DFT results

## zinc-blende SiC, Be on the C site, charge q = 0, 2S = 2
HSE06 (partly with r2SCAN force constants) + T-matrix results
remark: not checked against measurements; leaves out scattering by the defect's spin or reorientation; from a small supercell, whose images affect the defect strongly
lowest phonon resonance frequency (sharp or broad resonance) in the scattering phase shifts: 4.8 THz

## transition state in the aqueous oxidation of the Ge-Ge bond of GeH-Ge at a corner of a ten-atom cage cut from germanium and capped with H, as on a (111) face (a cluster model of germanium) by H2O2, 3 further explicit waters, etchant at 1 mol/L, one-step oxidation; at this point: 2 Ge-O bonds form, Ge-Ge breaks, O-O breaks and 4 H transfers
ωB97M-V/SMD//B3LYP-D4 results
remark: probably too high, as this functional overestimates saddles with a long O-O bond
Wiberg bond index of the Ge–Ge bond to the leaving group: 0.67
IAO atomic charge at the Ge centre: 0.15 e
IAO partial charge of the leaving germanium atom: 0.28 e
Ge-O WBO (bond being formed): 0.24

## Ni3 Si1 (Pm-3m), Ag on the Ni site
DFT-r2SCAN results
remark: not checked against measurements
Ag impurity formation energy, referenced to bulk Ag and bulk Ni: 1.98 eV

## amorphous In-Ga oxide (In:Ga = 1:5), O atom (bonded to 3 Ga; 3.65 Å from the defect) at an O vacancy (charge 0; the missing O was bonded to 1 In and 2 Ga; nearest metals Ga at 1.6 Å, Ga at 2.1 Å, In at 2.2 Å, Ga at 3.0 Å and Ga at 3.3 Å)
DFT-r2SCAN results
remark: such values missed their lab check; a learned potential made the glass
¹⁷O NMR quadrupolar coupling parameter C_Q: 4.58 MHz
asymmetry parameter of the nuclear quadrupole interaction: 0.77

## the first transition state in the aqueous oxidation of the Si-As bond of SiH2(OH)-AsH2 (a cluster model of arsenic-doped silicon) by H2SO5, 3 further explicit waters, etchant at 1 mol/L, its parts already together, multistep oxidation; at this point: As-O forms and O-O breaks
ωB97M-V/SMD//B3LYP-D4 results
Si(central)–As(leaving) Wiberg index: 0.94
IAO atomic charge at the Si centre: 0.98 e
IAO partial charge of the leaving arsenic atom: 0.03 e

## α-cristobalite SiO$_{2}$(101) with a single-silanol density of 4.9 nm⁻², band of the rock of CH3 bonded to Hf (the higher in wavenumber of 2 such; one mode per cell) at the reacting site after the step O-H* + Hf(MeCp)2Me(OMe) → O-Hf(MeCp)2Me* + MeOH, cell area 1.6 nm²
DFT-PBEsol results
remark: such values missed their lab check in r2SCAN+rVV10; the product may have lower forms
harmonic normal-mode frequency: 740 cm⁻¹

## Si1 Ti1 (Pnma), vacancy-assisted Co migration, substituting for Si, with an Si vacancy partner, cell setting b < c < a, rich conditions bounded by the elemental phases or by spontaneous vacancy formation, other compounds neglected
DFT-r2SCAN results
remark: this method missed its lab check; diffusion in real samples may be far faster
diffusion activation energy at the equilibrium vacancy concentration under Ti-rich conditions: 3.84 eV
diffusion activation energy at the equilibrium vacancy concentration under Si-rich conditions: 5.45 eV

## amorphous indium-zinc oxide (2:1 In:Zn), O atom (bonded to 2 In and 1 Zn at 1.93 to 2.22 Å), undefected host, quenched structure no. 4
r2SCAN with semicore states results
remark: such values missed their lab check; a learned potential made the glass
¹⁷O NMR quadrupolar coupling parameter C_Q: 4.02 MHz